Computed values

| Compound | Symmetry | Case | Method | Result |
|---|---|---|---|---|
| NaCl-type gallium phosphide | - | - | HSE06 | D(E) averaged from about 0.2 eV below to about 0.2 eV above E$_{F}$ 0.432 states/eV per atom; average v$_{F}$ 9.580 10⁵ m/s |
| L12 TiPd$_{3}$ | - | - | HSE06 | D(E) averaged from about 0.2 eV below to about 0.2 eV above E$_{F}$ 0.304 states/eV per atom; average v$_{F}$ 3.142 10⁵ m/s; shear modulus (VRH average) 90.89 GPa; Young's modulus (Voigt–Reuss–Hill average) 236.6 GPa; C$_{11}$ 283.7 GPa; C$_{12}$ 156.0 GPa |
| PtGe2 | Pnnm | - | r²SCAN-L | D(E) averaged from about 0.2 eV below to about 0.2 eV above E$_{F}$ 0.381 states/eV per atom |
| Fe2PtNiN | P4/mmm | under 5 GPa | PBEsol | D(E) averaged from about 0.2 eV below to about 0.2 eV above E$_{F}$ 0.831 states/eV per atom; spin polarization P close to the Fermi level -61.59 %; maximum spin magnetic moment on a single atom 2.515 Bohr magnetons; magnetocrystalline anisotropy energy (positive for an easy axis) 0.289 meV atom⁻¹; MAE density (easy axis if positive) 4.333 MJ/m³; orbital moment m$_{orb}$ of the most strongly magnetic element 0.031 Bohr magnetons |
| Ge$_{2}$Si | I4/mmm | started as MoSi2 type | PBEsol | D(E) averaged from about 0.2 eV below to about 0.2 eV above E$_{F}$ 0.427 states/eV per atom; average v$_{F}$ 12.04 10⁵ m/s; relative energy E$_{rel}$ (reference: I4/mmm structure) 6.85 meV atom⁻¹ |
| AuAg$_{4}$ | I4/m | - | r²SCAN | D(E) averaged from about 0.2 eV below to about 0.2 eV above E$_{F}$ 0.253 states/eV per atom; shear modulus (VRH average) 29.91 GPa; Young's modulus (Voigt–Reuss–Hill average) 82.38 GPa; C$_{11}$ 146.2 GPa; C$_{12}$ 92.06 GPa; C$_{13}$ 98.75 GPa |
| YIrGe$_{2}$ | Cmcm | at 9 GPa | rev-vdW-DF2 | D(E) averaged from about 0.2 eV below to about 0.2 eV above E$_{F}$ 0.409 states/eV per atom |
| SrPd2In | Pmma | - | SCAN | D(E) averaged from about 0.2 eV below to about 0.2 eV above E$_{F}$ 0.384 states/eV per atom |